DFT results

compound & symmetry & system & theory & result \\
\hline
ZrO2 & Pca21 & vanadium (V, which isn't a vacancy) on Zr's site & HSE06 & distance from the V atom to its nearest neighbour, O (charge -2) 2.10 Å; displacement of the V atom from the lattice site (charge -2) 0.27 Å \\
low quartz (SiO$_{2}$) & - & vanadium incorporated on the Si sublattice & r2SCAN & distance from the V atom to its nearest neighbour, O (charge 0) 1.78 Å; displacement of the V atom from the lattice site (charge 0) 0.08 Å; distance from the V atom to its nearest neighbour, O (charge -1) 1.87 Å; displacement of the V atom from the lattice site (charge -1) 0.12 Å \\
rutile TiO$_{2}$ & No. 136 & vanadium incorporated on the Ti sublattice & HSE06 & distance from the V atom to its nearest neighbour, O (charge +1) 1.71 Å; displacement of the V atom from the lattice site (charge +1) 0.28 Å; distance from the V atom to its nearest neighbour, O (charge 0) 1.72 Å; displacement of the V atom from the lattice site (charge 0) 0.18 Å; distance from the V atom to its nearest neighbour, O (charge -1) 2.00 Å; displacement of the V atom from the lattice site (charge -1) 0.00 Å \\